Computed values

Ba₂InTeSe₅ (space group Cmc2₁, #36); r2SCAN+rVV10; Ba-5d N(E_F) per eV per Ba atom: 0.021; In-5s N(E_F) per eV per In atom: 0.002; In-5p N(E_F) per eV per In atom: 0.005; Te-5s N(E_F) per eV per Te atom: 0.004; Te-5p N(E_F) per eV per Te atom: 0.26; Se-4p N(E_F) per eV per Se atom: 0.046
Y₃CoCu (space group C2/m, #12); r²SCAN; Y-4d N(E_F) per eV per Y atom: 0.91; Co-3d N(E_F) per eV per Co atom: 0.68; Cu-3d N(E_F) per eV per Cu atom: 0.072
SrMg₃Rh (space group Pm3̄m, #221); r²SCAN; Sr-4d N(E_F) per eV per Sr atom: 1.00; Rh-4d N(E_F) per eV per Rh atom: 0.25
MgFe2Pt9 (space group P4/mmm); r²SCAN; Fe-3d N(E_F) per eV per Fe atom: 0.36; Pt-5d N(E_F) per eV per Pt atom: 0.75
BaAu₂In₂ (space group I4/mmm, #139); r²SCAN; Ba-5d N(E_F) per eV per Ba atom: 0.72; Au-5d N(E_F) per eV per Au atom: 0.13; In-5s N(E_F) per eV per In atom: 0.058; In-5p N(E_F) per eV per In atom: 0.75
Co₂Ni₅Rh₅ (space group C2/m, #12); r²SCAN; Co-3d N(E_F) per eV per Co atom: 0.88; Ni-3d N(E_F) per eV per Ni atom: 0.83; Rh-4d N(E_F) per eV per Rh atom: 0.84
ordered Hg₀.₅Cd₀.₅Po (space group R3m, #160); r2SCAN+rVV10; Hg-5d N(E_F) per eV per Hg atom: 0.002; Cd-4d N(E_F) per eV per Cd atom: 0.001; Po-6p N(E_F) per eV per Po atom: 0.019
Y₅In₃Al (space group P6₃/mcm, #193); r²SCAN; Y-4d N(E_F) per eV per Y atom: 0.75; In-5s N(E_F) per eV per In atom: 0.018; In-5p N(E_F) per eV per In atom: 0.32; Al-3p N(E_F) per eV per Al atom: 0.29
Co₈RhSe₈ (space group Fm3̄m, #225); r²SCAN; Co-3d N(E_F) per eV per Co atom: 0.69; Rh-4d N(E_F) per eV per Rh atom: 0.14; Se-4p N(E_F) per eV per Se atom: 0.17
FeNi₅Pt₂ (space group Pbam, #55); r²SCAN; Fe-3d N(E_F) per eV per Fe atom: 0.35; Ni-3d N(E_F) per eV per Ni atom: 0.79; Pt-5d N(E_F) per eV per Pt atom: 0.30
Ti₃PtC (space group R3̄c, #167); r²SCAN; Ti-3d N(E_F) per eV per Ti atom: 0.41; Pt-5d N(E_F) per eV per Pt atom: 0.099; C-2p N(E_F) per eV per C atom: 0.046
SrRuRhP₂ (space group I4̄m2, #119); r²SCAN; Sr-4d N(E_F) per eV per Sr atom: 0.34; Ru-4d N(E_F) per eV per Ru atom: 0.34; Rh-4d N(E_F) per eV per Rh atom: 0.21; P-3p N(E_F) per eV per P atom: 0.21